First-principles data

formula & symmetry & method & calculated lowest direct bandgap [eV] \\
\hline
Cu2Zn2O3 & P42/nmc & r2SCAN & 0.98 \\